First-principles data

LAK on r2SCAN geometries gives an O atom (bonded to 3 In and 1 Ga; 3.03 Å from the defect) at an O vacancy (charge 0; the missing O was bonded to 3 In; nearest metals In at 1.9 Å, In at 1.9 Å, In at 2.0 Å, Ga at 3.5 Å and In at 3.8 Å) in a-InGaZnO (In:Ga:Zn = 3:1:1) (remark: such values missed their lab check; a learned potential made the glass) a quadrupole coupling C_Q of ¹⁷O of -2.59 MHz.
HSE06 on r2SCAN geometries predicts that an In atom (neighbours O at 2.04, 2.15, 2.22 and 2.35 Å; H at 1.72 Å; nearest metal Ga at 3.29 Å; 1.72 Å from the defect) at interstitial H (charge -1; as H on metal; nearest metals In at 1.7 Å, Zn at 2.7 Å, In at 2.7 Å, Zn at 3.9 Å and Ga at 3.9 Å) in amorphous InGaZnO4 of low density (5.53 g/cm³) (remark: such values missed their lab check, which had only other elements; a learned potential made the glass; usually not the lowest form at this charge; includes a lasting rearrangement of the glass) has a quadrupole coupling C_Q of ¹¹⁵In of -508 MHz and a field-gradient asymmetry η of 0.09.
r2SCAN on r2SCAN+rVV10 geometries gives a Si atom (bonded to 3 C and N) of intact adsorbed SiMe3(NMe2) on clean Si-Co-Si trilayer-terminated CoSi$_2$(111) (coverage 0.91 × 10¹⁴ cm⁻²) (remark: the hole is probably overscreened in this small cell) a Bader charge of Si (with the core hole, counting its charge) of 2.00 e and an adsorbate's gain of Bader electrons with the core hole (which overstates the charge transfer) of 0.34.
ωB97X-D3(BJ) gives the gas-phase addition of H$_2$O to MoO$_2$Br$_2$ to form MoO(OH)$_2$Br$_2$ a reaction entropy at 298 K and 1 bar of -149.1 J/(mol K) and a zero-point contribution to the reaction enthalpy of 8.2 kJ/mol.
HISS predicts that one added water molecule (whole or as two hydroxyls) in amorphous In-Ga-Zn oxide (In:Ga:Zn = 2:3:1) (at a site beside a void where it rests at charge 0 as two hydroxyls, with O bonded to Ga at 1.92 Å, In at 2.26 Å, and O bonded to Ga at 1.85 Å, In at 2.28 Å, Fermi level at the conduction band minimum, against water vapour) (remark: a learned potential made the glass; not checked against measurements, and a related check on crystals missed; without dispersion; one site in one model) has a formation energy (charge 0) of -0.97 eV.
LAK on r2SCAN geometries gives a Ga atom (bonded to 5 O at 1.82 to 2.10 Å) in amorphous In-Ga oxide (In:Ga = 3:1) (defect-free, quenched sample 4) (remark: such values missed their lab check; a learned potential made the glass) a quadrupole coupling C_Q of ⁷¹Ga of 16.1 MHz.
r²SCAN gives a Ti interstitial defect in 4H-carborundum (space group P6$_3$mc, no. 186) (total spin moment of 3 μB in the +1 charge state and 2 μB in the 0 charge state) (remark: the spin is unsure) a mass-weighted displacement ΔQ between the charge states (+1/0) of 0.69 amu^½ Å and a largest displacement of an atom between the charge states (+1/0) of 0.06 Å.
ωB97M-V/SMD//B3LYP-D4 gives the aqueous cleavage of the Si-N bond of Si(NH2)2F-NHSiH3 (a cluster model of silicon nitride) by acid hydrolysis with H3O⁺ (6 further explicit waters, etchant at 1 mol/L, an alternative to the lowest path found, associative path) (remark: this method missed its lab check; ωB97M-V's Si-N barriers are far below those from measured etch rates) a Gibbs energy barrier at 25 °C (largest rise from the reactants or any minimum reached first) of 33.7 kJ/mol.
LC-ωPBE-D3(BJ)/SMD//B3LYP-D4 predicts that the aqueous cleavage of the Si-O bond of Si(OH)2-O in the ring Si(OH)2O(Si(OH)2O)3 (a cluster model of SiO2) by HF (3 extra explicit H2O, [etchant] = 1 M, associative pathway) (remark: this method missed its lab check) has a Gibbs energy of the product complex relative to the separated reactants (25 °C) of -2.9 kJ/mol.
rev-vdW-DF2//r2SCAN+rVV10 gives the reaction Ga(CH3)3(g) + H* → Ga(CH3)2* + CH4(g) (exchange with a surface group; the two bonds swap partners) at a surface Si atom on hydrogen-terminated Si(110) surface (A$_{cell}$ = 1.25 nm²) (remark: not checked against measurements) an adsorption energy before reaction (negative if bound) of -0.41 eV, a reaction energy (from the separated reactants to the separated products) of -0.84 eV, a reaction energy (from the separated reactants to the adsorbed products, before desorption) of -0.97 eV and a desorption energy of the gaseous product of 0.12 eV.
rev-vdW-DF2//r2SCAN+rVV10 predicts that the reaction AsH3(g) → AsH2* + H* (dissociative adsorption) at the two atoms of one dimer (bare Si and bare Si) on clean Si$_{0.25}$Ge$_{0.75}$(001)-(2×1) strained to Si (−3.0%) (in-plane supercell area 2.36 nm²) (remark: r2SCAN+rVV10 missed its lab check on barriers; one random arrangement of the alloy) has an activation barrier (from the adsorbed state) of 0.56 eV, a transition-state energy (relative to the separated reactants) of -0.16 eV and a reverse barrier of 1.95 eV.
HSE gives Ir incorporated on the Ga sublattice in gallium monoarsenide (GaAs) a lowest stable charge of -1 e.
HISS predicts that a Si vacancy near the Si$_3$N$_4$/Si(001) interface (2.5 Å into the Si from interface 2, at a site bonded to 4 Si) (remark: one site in one model; shallow levels aren't counted; includes a wider rearrangement of the stack) has a stable charge with the Fermi level at the VBM of Si of 0.00 e and a stable charge with the Fermi level at the CBM of Si of -1 e.
ωB97M-V/SMD//B3LYP-D4 with 12 explicit outer waters gives aqueous-phase [Ag(NO$_3$)(H$_2$O)$_3$] (tetrahedral, singlet, ligand bound by 1 O; ligand, in any protonation state: nitrate) a total intrinsic atomic orbital charge on the outer waters of 0.09 e.
a mean-field microkinetic model on RPBE//rev-vdW-DF2 (worse than guessing on published processes) gives the Mo((CH$_3$)$_3$CN)2(N(CH$_3$)$_2$)2/N$_2$H$_4$ thermal ALD process for Mo on Mo(321) (doses: 10 Pa for 2 s then 100 Pa for 10 s, with 5 s purges) (remark: this model missed its lab check; every site acts as a step edge in the model; the model has no sink for the precursor's carbon, so any that stays limits growth; saturation is unsure, as dense layers rebuild the surface; no growth of Mo; that may be false, as this functional puts deposition too far uphill) a net Mo growth per cycle (200 °C) of 0.00 atoms/nm², a net Mo growth per cycle (300 °C) of 0.00 atoms/nm² and a net Mo growth per cycle (400 °C) of 0.00 atoms/nm².
r2SCAN+rVV10 gives the reaction Si-F + HCl → Si-Cl + HF of one molecule with one Si-F bond in fluorine-doped silicate glass (SiOF) with 7 at% F (Si$_{36}$F$_8$O$_{68}$ supercell) (one 1.58 Å bond sampled as typical, leaving F initially bonded to 1 Si, attacked Si lying 1.58 Å from its F neighbour and 1.60, 1.60 and 1.62 Å from its three O neighbours) (remark: barely checked against measurements; the glass is a bond-switching model; probably about 0.2 eV too low, to judge by coupled cluster on molecules) a transition-state energy (relative to the free gas and the empty glass) of 1.57 eV and an activation barrier (from the molecule's lowest state beside the bond) of 2.01 eV.